First-principles data

r2SCAN predicts that Ga3AlAs4 (space group Cm) (on the lattice of Ga3AlP4) has a mean distance to the nearest neighbour of 2.365 Å and a mean distance from the As site to its 4 nearest neighbours of 2.371 Å.

r2SCAN gives Ruddlesden-Popper Sr2TiO4 (+4.5% [100]/[001] shear strain) a mean distance to the nearest neighbour of 2.110 Å, a shortest distance from Ti to its first shell of neighbours of 1.944 Å and a longest distance from Ti to its first shell of neighbours of 1.986 Å.

r2SCAN predicts that MgCdHg3O5 (space group P1, #1) (remark: doubtful: two programs disagree under PBEsol) has a mean distance to the nearest neighbour of 2.026 Å and a lattice constant b of 5.844 Å.

r2SCAN gives AlBAs2 (space group P-4m2) (+1.6% uniaxial strain along [001], other dimensions held) a mean distance to the nearest neighbour of 2.234 Å, a shortest distance from B to its first shell of neighbours of 2.173 Å and a longest distance from B to its first shell of neighbours of 2.173 Å.

r2SCAN predicts that TaVTi4Ga2 (space group I4/mmm, #139) (biaxially strained by +2% in the (001) plane, cell otherwise fixed) has a mean distance to the nearest neighbour of 2.803 Å, a shortest distance from Ga to its first shell of neighbours of 2.803 Å and a longest distance from Ga to its first shell of neighbours of 3.050 Å.

PBEsol gives TiTaSi2 (space group P2/m, #10) (with the lattice vectors of TiTaAl2) a mean distance to the nearest neighbour of 2.814 Å and a mean distance from the Si site to its 12 nearest neighbours of 2.861 Å.

r2SCAN gives ordered Sn0.125Ge0.25Si0.625 (space group P-42m, #111) (ε = +2% along [001], all other strain components zero) a mean distance to the nearest neighbour of 2.430 Å, a shortest distance from Sn to its first shell of neighbours of 2.551 Å and a longest distance from Sn to its first shell of neighbours of 2.551 Å.

r2SCAN+D3(BJ) predicts that AgNCO (space group Cmcm, #63) (biaxially strained by +1.6% in the (010) plane, cell otherwise fixed) has a mean distance to the nearest neighbour of 1.434 Å, a shortest distance from N to its first shell of neighbours of 1.177 Å and a longest distance from N to its first shell of neighbours of 1.229 Å.

r2SCAN gives rhombohedral LaGaO3 (biaxially strained by +3.6% in the (0001) plane, cell otherwise fixed) a mean distance to the nearest neighbour of 2.120 Å, a shortest distance from La to its first shell of neighbours of 2.466 Å and a longest distance from La to its first shell of neighbours of 2.466 Å.

r2SCAN+D3(BJ) predicts that AlGaSnI6 (space group R3, #146) (ε = +1% along [1-100], all other strain components zero) has a mean distance to the nearest neighbour of 2.629 Å, a shortest distance from I to its first shell of neighbours of 2.559 Å and a longest distance from I to its first shell of neighbours of 2.668 Å.

r2SCAN predicts that SnGe2O6 (space group Ima2, #46) (with the lattice vectors of SnSi2O6) has a mean distance to the nearest neighbour of 1.745 Å and a mean distance from the Ge site to its 4 nearest neighbours of 1.728 Å.

r2SCAN predicts that AlB3As4 (space group R3m, #160) (with the lattice vectors of AlB3P4) has a mean distance to the nearest neighbour of 2.021 Å and a mean distance from the As site to its first shell of neighbours of 2.019 Å.

HSE06 gives Pb3CdS2Se2 (space group R3m) (+1.2% shear strain between [11-20] and [1-100]) a mean distance to the nearest neighbour of 2.919 Å, a shortest distance from Pb to its first shell of neighbours of 2.947 Å and a longest distance from Pb to its first shell of neighbours of 3.066 Å.

PBEsol gives EuB2 (space group I4/mmm) (on the lattice of EuC2) a mean distance to the nearest neighbour of 1.844 Å and a mean distance from the B site to its first shell of neighbours of 1.551 Å.

r2SCAN gives AlTaO4 (space group P2/c, #13) (with the lattice vectors of AlVO4) a mean distance to the nearest neighbour of 1.824 Å and a mean distance from the Ta site to its 6 nearest neighbours of 1.954 Å.

r2SCAN gives orthorhombic Cu3Ge (ε = -1.5% along [001], all other strain components zero) a mean distance to the nearest neighbour of 2.552 Å, a shortest distance from Cu to its first shell of neighbours of 2.543 Å and a longest distance from Cu to its first shell of neighbours of 2.635 Å.

r2SCAN gives NiRhF6 (space group R-3) (+2.4% biaxial strain in the (0001) plane, other dimensions held) a mean distance to the nearest neighbour of 1.937 Å, a shortest distance from F to its first shell of neighbours of 1.931 Å and a longest distance from F to its first shell of neighbours of 1.974 Å.

HSE06 gives HgSc2Se2Te2 (space group C2, #5) (with the lattice vectors of HgGa2Se2Te2) a mean distance to the nearest neighbour of 2.613 Å and a mean distance from the Sc site to its 4 nearest neighbours of 2.641 Å.

r2SCAN predicts that HfB (space group Pnma, #62) (with the lattice vectors of TiB) has a mean distance to the nearest neighbour of 2.083 Å and a mean distance from the Hf site to its 7 nearest neighbours of 2.388 Å.

r2SCAN predicts that ordered AlP0.25As0.75 (space group Pmm2, #25) (ε = -4.5% along [001], all other strain components zero) has a mean distance to the nearest neighbour of 2.381 Å, a shortest distance from As to its first shell of neighbours of 2.413 Å and a longest distance from As to its first shell of neighbours of 2.427 Å.

PBEsol gives Sr4SnPbO8 (space group C2/m, #12) (with the lattice vectors of Sr4TiSnO8) a mean distance to the nearest neighbour of 2.118 Å and a mean distance from the Pb site to its 6 nearest neighbours of 2.090 Å.

PBEsol gives ScZr4Cd (space group Cmmm, #65) (with the lattice vectors of ScZr4In) a mean distance to the nearest neighbour of 3.060 Å and a mean distance from the Cd site to its 12 nearest neighbours of 3.166 Å.

r2SCAN gives BeCdSe2 (space group Cm) (-2.25% biaxial strain in the (010) plane, other dimensions held) a mean distance to the nearest neighbour of 2.304 Å, a shortest distance from Cd to its first shell of neighbours of 2.590 Å and a longest distance from Cd to its first shell of neighbours of 2.606 Å.

r2SCAN gives TaHfSi (space group Fmmm, #69) (with the lattice vectors of TaNbSi) a mean distance to the nearest neighbour of 2.612 Å and a mean distance from the Hf site to its 15 nearest neighbours of 3.024 Å.